The recoil ejection of Hf from the surface of initially bare amorphous HfO2, with O replaced by 2 Cl at 0.8 per nm² (out-of-plane outward kick to Hf, surface bonds 5 Hf-O and 1 Hf-Cl, 1.50 Å below the highest atom, 1.19 nm² cell, T 0 K) was studied in RPBE on r2SCAN geometries (remark: not checked against measurements; a learned potential made the glass), where its energy required to fully detach neutral Hf without re-optimisation of any atomic positions equals 21.83 eV.

Within r2SCAN+rVV10 on r2SCAN geometries, the recoil ejection of Mo from the surface of O-doped ML MoS2, 8.6 nm⁻² of O on S sites (out-of-plane outward kick to Mo, surface bonds 3 Mo-S and 3 Mo-O, 1.63 Å below the highest atom, 1.40 nm² cell, T 0 K) (remark: not checked against measurements) is found to have an energy required to fully detach neutral Mo without re-optimisation of any atomic positions of 13.77 eV.

The recoil ejection of Cl from the surface of H/Si(110) (initially one H atop each surface Si) with 4.8 × 10¹⁴ cm⁻² of added HCl (outward normal impulse on an outermost chlorine atom bound to 1 surface silicon atom, 1.25 nm² simulation cell at 0 K) was studied in PBEsol on r2SCAN geometries (remark: the same calculation in r2SCAN missed its lab check on differences between elements' cohesive energies), where its energy required to fully detach neutral Cl without re-optimisation of any atomic positions equals 4.76 eV.